Compound & Space group & Case & Theory & Energy difference ΔE with respect to the wurtzite phase [meV per atom] \\
\hline
AlN & P6_3/mmc, hexagonal & started as NiAs type & AM05 & 243.8 \\
GaN & P-6m2, hexagonal & - & GFN1-xTB (tight binding) & 589.8 \\